1. protolysis VOCl3 + (CH3)2NNH2 → VO(CH3N(CH3)NH)Cl2 + HCl (gas phase): CCSD(T)//ωB97X-D3(BJ) (remark: the same calculation in ωB97M-V missed its lab check on transition metals' reaction enthalpies) ΔH_rxn at 298 K -51.4 kJ mol⁻¹
2. the gas-phase abstraction TaI5 + GeH3 → TaI4 + GeH3I: r²SCAN-D4//ωB97X-D3(BJ) (remark: the same calculation in ωB97M-V missed its lab check on transition metals' reaction enthalpies; strong spin-orbit coupling is left out) ΔH_rxn at 298 K -96.5 kJ mol⁻¹
3. ligand redistribution ZrHF3(g) + BH3(g) → ZrH2F2(g) + BH2F(g): PW6B95-D3(BJ)//ωB97X-D3(BJ) (remark: not checked against measurements) ΔH_rxn at 298 K 78.9 kJ mol⁻¹
4. ligand redistribution Ti(CH3)Cl3(g) + AlI3(g) → TiCl3I(g) + Al(CH3)I2(g): PW6B95-D3(BJ)//ωB97X-D3(BJ) (remark: not checked against measurements) ΔH_rxn at 298 K -15.8 kJ mol⁻¹
5. the gas-phase protolysis GeCl4 + CH3CH(CH3)OH → GeCl3OCH(CH3)2 + HCl: r²SCAN-D4//ωB97X-D3(BJ) ΔH_rxn at 298 K 12.4 kJ mol⁻¹
6. ligand redistribution GeCl4(g) + SiF4(g) → GeCl3F(g) + SiClF3(g): PBE0-D3(BJ)//ωB97X-D3(BJ) (remark: not checked against measurements) ΔH_rxn at 298 K 59.3 kJ mol⁻¹
7. homogeneous gas-phase protolytic reaction between Sn(NH2)Cl3 and NH3 producing Sn(NH2)2Cl2 and HCl: r²SCAN-D4//ωB97X-D3(BJ) ΔH_rxn at 298 K 69.7 kJ mol⁻¹
8. ligand redistribution TaI5(g) + BCl3(g) → TaClI4(g) + BCl2I(g): CCSD(T)//ωB97X-D3(BJ) (remark: not checked against measurements) ΔH_rxn at 298 K 14.7 kJ mol⁻¹